- RbK₃Na₂As₂ (P3m1): PET-OMat-S (machine-learned potential) E_f -0.36 eV atom⁻¹